Calculated properties

BLYP+D3(BJ)-ATM gives cubic BeTe$_{4}$Zn$_{3}$ (P$\bar{4}$3m, cubic) (-1.5% equibiaxial strain in (001)) a lowest ω$_{opt}$(Γ) (< 0 if imaginary) of 51.26 cm-1, a direction-averaged optical dielectric constant of 8.358, an orientationally averaged refractive index in the long-wavelength limit of 2.891 and an extraordinary minus ordinary refractive index of 0.038.